Calculated properties

Calculations on monoclinic NbVWMo3 (P21/m) with r²SCAN yield an intensity reflection coefficient at 450 nm of 58 %, an intensity reflection coefficient at 550 nm of 59 %, an intensity reflection coefficient at 633 nm of 60 % and an intensity reflection coefficient at 650 nm of 61 %.
With r²SCAN, we obtain for Y4MgAl3 (P4/mmm) an intensity reflection coefficient at 450 nm of 57 %, an intensity reflection coefficient at 550 nm of 59 %, an intensity reflection coefficient at 633 nm of 61 % and an intensity reflection coefficient at 650 nm of 61 %.
With r²SCAN, we obtain for tetragonal LaNbRu (P4/nmm) an intensity reflection coefficient at 450 nm of 52 %, an intensity reflection coefficient at 550 nm of 54 %, an intensity reflection coefficient at 633 nm of 55 % and an intensity reflection coefficient at 650 nm of 55 %.
With r²SCAN, we obtain for tetragonal LaTiTaIr2 (I-4m2) an intensity reflection coefficient at 450 nm of 43 %, an intensity reflection coefficient at 550 nm of 50 %, an intensity reflection coefficient at 633 nm of 53 % and an intensity reflection coefficient at 650 nm of 53 %.
With r²SCAN, we obtain for tetragonal LaY4Rh5 (P4/mmm) an intensity reflection coefficient at 450 nm of 39 %, an intensity reflection coefficient at 550 nm of 41 %, an intensity reflection coefficient at 633 nm of 54 % and an intensity reflection coefficient at 650 nm of 55 %.
With r²SCAN, we obtain for Sc2RhAl (P4/mmm) an intensity reflection coefficient at 450 nm of 46 %, an intensity reflection coefficient at 550 nm of 47 %, an intensity reflection coefficient at 633 nm of 52 % and an intensity reflection coefficient at 650 nm of 52 %.
Calculations on orthorhombic Ag4In2Ga5 (Immm) with r²SCAN yield an intensity reflection coefficient at 450 nm of 80 %, an intensity reflection coefficient at 550 nm of 80 %, an intensity reflection coefficient at 633 nm of 81 % and an intensity reflection coefficient at 650 nm of 81 %.
With r²SCAN, we obtain for Pu3BiH3 (Pm-3n) an intensity reflection coefficient at 450 nm of 33 %, an intensity reflection coefficient at 550 nm of 29 %, an intensity reflection coefficient at 633 nm of 31 % and an intensity reflection coefficient at 650 nm of 32 %.
With r²SCAN, we obtain for tetragonal Y5Sc4Rh4 (I4/m) an intensity reflection coefficient at 450 nm of 50 %, an intensity reflection coefficient at 550 nm of 45 %, an intensity reflection coefficient at 633 nm of 50 % and an intensity reflection coefficient at 650 nm of 51 %.
With r²SCAN, we obtain for Ta4GaC2As (P-6m2) an intensity reflection coefficient at 450 nm of 48 %, an intensity reflection coefficient at 550 nm of 47 %, an intensity reflection coefficient at 633 nm of 50 % and an intensity reflection coefficient at 650 nm of 51 %.
With r²SCAN, we obtain for Y5Pd2As (I4/mcm) an intensity reflection coefficient at 450 nm of 28 %, an intensity reflection coefficient at 550 nm of 51 %, an intensity reflection coefficient at 633 nm of 55 % and an intensity reflection coefficient at 650 nm of 56 %.
Calculations on orthorhombic LaPd6Au5 (Immm) with r²SCAN yield an intensity reflection coefficient at 450 nm of 53 %, an intensity reflection coefficient at 550 nm of 52 %, an intensity reflection coefficient at 633 nm of 56 % and an intensity reflection coefficient at 650 nm of 56 %.
With r²SCAN, we obtain for orthorhombic CoNi (Pmmn) an intensity reflection coefficient at 450 nm of 68 %, an intensity reflection coefficient at 550 nm of 70 %, an intensity reflection coefficient at 633 nm of 69 % and an intensity reflection coefficient at 650 nm of 69 %.
Calculations on CaY2GeC (P4/mmm) with r²SCAN yield an intensity reflection coefficient at 450 nm of 39 %, an intensity reflection coefficient at 550 nm of 41 %, an intensity reflection coefficient at 633 nm of 42 % and an intensity reflection coefficient at 650 nm of 42 %.
With r²SCAN, we obtain for tetragonal CaLa4Pt4 (I4/m) an intensity reflection coefficient at 450 nm of 23 %, an intensity reflection coefficient at 550 nm of 54 %, an intensity reflection coefficient at 633 nm of 62 % and an intensity reflection coefficient at 650 nm of 64 %.
With r²SCAN, we obtain for orthorhombic YMg3Pt2 (Pmc21) an intensity reflection coefficient at 450 nm of 56 %, an intensity reflection coefficient at 550 nm of 62 %, an intensity reflection coefficient at 633 nm of 63 % and an intensity reflection coefficient at 650 nm of 64 %.
With r²SCAN, we obtain for orthorhombic La3WC3 (Cmcm) an intensity reflection coefficient at 450 nm of 39 %, an intensity reflection coefficient at 550 nm of 41 %, an intensity reflection coefficient at 633 nm of 43 % and an intensity reflection coefficient at 650 nm of 42 %.
With r²SCAN, we obtain for hexagonal Hf4InC3 (P63/mmc) an intensity reflection coefficient at 450 nm of 45 %, an intensity reflection coefficient at 550 nm of 49 %, an intensity reflection coefficient at 633 nm of 52 % and an intensity reflection coefficient at 650 nm of 52 %.
Calculations on Sc6Ni5Cu (Cmmm) with r²SCAN yield an intensity reflection coefficient at 450 nm of 37 %, an intensity reflection coefficient at 550 nm of 33 %, an intensity reflection coefficient at 633 nm of 39 % and an intensity reflection coefficient at 650 nm of 41 %.
With r2SCAN+rVV10, we obtain for tetragonal Sr2InBi4 (I4/mmm) an intensity reflection coefficient at 450 nm of 68 %, an intensity reflection coefficient at 550 nm of 70 %, an intensity reflection coefficient at 633 nm of 73 % and an intensity reflection coefficient at 650 nm of 73 %.
Calculations on tetragonal CaRu2Zn2C (P4/mmm) with r²SCAN yield an intensity reflection coefficient at 450 nm of 48 %, an intensity reflection coefficient at 550 nm of 45 %, an intensity reflection coefficient at 633 nm of 43 % and an intensity reflection coefficient at 650 nm of 41 %.
Calculations on orthorhombic Ca2Ag5Al5 (Amm2) with r²SCAN yield an intensity reflection coefficient at 450 nm of 61 %, an intensity reflection coefficient at 550 nm of 60 %, an intensity reflection coefficient at 633 nm of 59 % and an intensity reflection coefficient at 650 nm of 59 %.
Calculations on orthorhombic Ta5Nb7 (Cmmm) with r²SCAN yield an intensity reflection coefficient at 450 nm of 51 %, an intensity reflection coefficient at 550 nm of 46 %, an intensity reflection coefficient at 633 nm of 50 % and an intensity reflection coefficient at 650 nm of 53 %.
With r²SCAN, we obtain for rhombohedral Y8PSe3S4 (R-3m) an intensity reflection coefficient at 450 nm of 13 %, an intensity reflection coefficient at 550 nm of 49 %, an intensity reflection coefficient at 633 nm of 64 % and an intensity reflection coefficient at 650 nm of 66 %.
Calculations on tetragonal RhIrAl2 (P4/mmm) with r²SCAN yield an intensity reflection coefficient at 450 nm of 40 %, an intensity reflection coefficient at 550 nm of 44 %, an intensity reflection coefficient at 633 nm of 48 % and an intensity reflection coefficient at 650 nm of 48 %.
Calculations on orthorhombic SrRu2Sn3 (Cmcm) with r²SCAN yield an intensity reflection coefficient at 450 nm of 41 %, an intensity reflection coefficient at 550 nm of 40 %, an intensity reflection coefficient at 633 nm of 45 % and an intensity reflection coefficient at 650 nm of 46 %.
Calculations on tetragonal Ca2Cu3ZnAl4 (P-4m2) with r²SCAN yield an intensity reflection coefficient at 450 nm of 58 %, an intensity reflection coefficient at 550 nm of 61 %, an intensity reflection coefficient at 633 nm of 73 % and an intensity reflection coefficient at 650 nm of 73 %.
With r²SCAN, we obtain for Ba2Rh5B4 (Fmmm) an intensity reflection coefficient at 450 nm of 40 %, an intensity reflection coefficient at 550 nm of 43 %, an intensity reflection coefficient at 633 nm of 48 % and an intensity reflection coefficient at 650 nm of 48 %.
With r²SCAN, we obtain for orthorhombic SrMnN3 (Cmcm) an intensity reflection coefficient at 450 nm of 37 %, an intensity reflection coefficient at 550 nm of 50 %, an intensity reflection coefficient at 633 nm of 46 % and an intensity reflection coefficient at 650 nm of 46 %.
Calculations on orthorhombic La5RuGe2 (Pbam) with r²SCAN yield an intensity reflection coefficient at 450 nm of 50 %, an intensity reflection coefficient at 550 nm of 49 %, an intensity reflection coefficient at 633 nm of 51 % and an intensity reflection coefficient at 650 nm of 52 %.
With r²SCAN, we obtain for BaAuZn (C2/m) an intensity reflection coefficient at 450 nm of 53 %, an intensity reflection coefficient at 550 nm of 55 %, an intensity reflection coefficient at 633 nm of 58 % and an intensity reflection coefficient at 650 nm of 58 %.
With r²SCAN, we obtain for orthorhombic Sc5ZrRh6 (Cmmm) an intensity reflection coefficient at 450 nm of 31 %, an intensity reflection coefficient at 550 nm of 39 %, an intensity reflection coefficient at 633 nm of 54 % and an intensity reflection coefficient at 650 nm of 55 %.